Calculated properties

[TASK] Tl4IrS4 [C2/m]: density of states N(E) averaged over approximately E_F ± 0.2 eV = 0.399 states/eV per atom